Calculated properties

formula  system  functional  remark  solute-induced increase in specific grain boundary resistance [fΩ m²]  areal resistance [fΩ m²]  mean electron reflection probability [%]  Landauer conductance per unit area [×10¹⁵ S/m²]
magnesium at the Σ3 (111) coherent twin boundary with a [1-10] tilt axis in fcc iridium  occupying Ir lattice sites, 1.3 solutes per nm²  PBEsol + Landauer transport  the same calculation in r2SCAN missed its lab check on pure metals' clean boundaries; may not be converged  0.113  0.209  28.6  1.367